Task: estimate the AM05 result for the (101) surface of KInTe2 (I4/mcm) (5.7 Å film).
Answer: surface energy γ 0.1 J/m^2

Q: What does DFT (LDA) give for orthorhombic HgZnMgTe3(100) surface (Imm2) (film 11.2 angstroms in thickness) (remark: doubtful: it includes the strain energy of another functional's geometry)?
A: The surface energy γ is 0.4 J/m^2.

Q: What does DFT-PBE give for rhombohedral PtNi(11-20) surface (R-3m) (film 8.0 angstroms in thickness) (remark: doubtful: it includes the strain energy of another functional's geometry)?
A: The surface energy γ is 2.0 J/m^2.

Q: What does DFT (LDA) give for wurtzite gallium nitride(10-10) surface (P6_3mc) (film 8.3 angstroms in thickness) (remark: doubtful: it includes the strain energy of another functional's geometry)?
A: The surface energy γ is 2.1 J/m^2.

Task: estimate the revPBE result for orthorhombic aluminum niobate(010) surface (Pbcn) (film 11.3 angstroms in thickness) (remark: doubtful: it includes the strain energy of another functional's geometry).
Answer: surface energy γ 0.9 J/m^2

Task: estimate the WC result for cubic Pd2LiSb(110) surface (Fm-3m) (film 6.8 angstroms in thickness).
Answer: surface energy γ 1.0 J/m^2

Q: What does DFT (LDA) give for rhombohedral iron palladium(11-20) surface (R-3m) (film 9.3 angstroms in thickness) (remark: doubtful: it includes the strain energy of another functional's geometry)?
A: The surface energy γ is 2.4 J/m^2.

Task: estimate the DFT-PBE result for rhombohedral RhTi(11-20) surface (R-3m) (film 5.9 angstroms in thickness) (remark: doubtful: it includes the strain energy of another functional's geometry).
Answer: surface energy γ 1.7 J/m^2

Task: estimate the DFT-PBEsol result for orthorhombic CoMnB2(100) surface (Pmn2_1) (film 9.0 angstroms in thickness).
Answer: surface energy γ 3.4 J/m^2

Task: estimate the DFT-PBE result for the (10-10) surface of TaNbN2 (P-3m1) (5.1 Å film).
Answer: surface energy γ 2.0 J/m^2

Task: estimate the DFT-PBEsol result for the (100) surface of MnP (Pnma) (10.3 Å film).
Answer: surface energy γ 2.9 J/m^2

Task: estimate the DFT (LDA) result for tetragonal ordered Sn0.5Ge1.5Pb(100) surface (I-4m2) (film 9.0 angstroms in thickness) (remark: doubtful: it includes the strain energy of another functional's geometry).
Answer: surface energy γ 0.8 J/m^2

Q: What does AM05 give for cubic PtSrSi(001) surface (P2_13) (film 9.8 angstroms in thickness) (remark: doubtful: it includes the strain energy of another functional's geometry)?
A: The surface energy γ is 1.3 J/m^2.

Q: What does rSCAN give for wurtzite aluminum arsenide(10-10) surface (P6_3mc) (film 7.0 angstroms in thickness) (remark: doubtful: it includes the strain energy of another functional's geometry)?
A: The surface energy γ is 0.7 J/m^2.

Task: estimate the optB88-vdW result for hexagonal close-packed zirconium(0001) surface (film 15.4 angstroms in thickness) (remark: doubtful: it includes the strain energy of another functional's geometry).
Answer: surface energy γ 1.8 J/m^2
As measured, Zr (α (hcp), P63/mmc) has a mean surface energy of 1.9 J/m².

Q: What does DFT (LDA) give for CsCl-type FeTi(110) surface (film 4.1 angstroms in thickness) (remark: doubtful: it includes the strain energy of another functional's geometry)?
A: The surface energy γ is 2.8 J/m^2.

Task: estimate the SevenNet-0 (machine-learned potential) result for hexagonal CdAg3(0001) surface (P6_3/mmc) (film 7.2 angstroms in thickness).
Answer: surface energy γ 0.7 J/m^2

Q: What does DFT-PBE give for the (10-10) surface of HfZr2N3 (P-3m1) (8.4 Å film)?
A: The surface energy γ is 2.4 J/m^2.

Q: What does MACE-MPA-0 (machine-learned potential) give for the (110) surface of CsI (Fm-3m) (8.3 Å film)?
A: The surface energy γ is 0.2 J/m^2.

Q: What does DFT (LDA) give for trigonal AgYSe2(11-20) surface (P3m1) (film 4.1 angstroms in thickness)?
A: The surface energy γ is 0.6 J/m^2.

Q: What does PET-MAD-S 1.6+D3(BJ) (machine-learned potential) give for the (10-10) surface of In5GaP6 (P31m) (12.5 Å film)?
A: The surface energy γ is 0.8 J/m^2.

Task: estimate the AM05 result for the (10-10) surface of Mg2Sn (P-62m) (9.7 Å film) (remark: doubtful: it includes the strain energy of another functional's geometry).
Answer: surface energy γ 0.7 J/m^2

Task: estimate the DFT-r2SCAN result for hexagonal Al4TiLa(11-20) surface (P6/mmm) (film 8.9 angstroms in thickness).
Answer: surface energy γ 1.1 J/m^2

Task: estimate the PET-OMat-S (machine-learned potential) result for fcc palladium(001) surface (film 7.8 angstroms in thickness).
Answer: surface energy γ 1.5 J/m^2
As measured, Pd (fcc, Fm-3m) has a mean surface energy of 2.1 J/m².